## Li$_2$CaGeO$_4$ (lithium calcium germanate) (I-42m)
r²SCAN+rVV10 results
density: 3.71 g/cm³
energy above competing phases: -23 meV/atom
cohesive energy: 5.11 eV/atom

## PbSiP (P-3m1)
r²SCAN, from the Fermi surface results
mean plasma frequency: 4.30 eV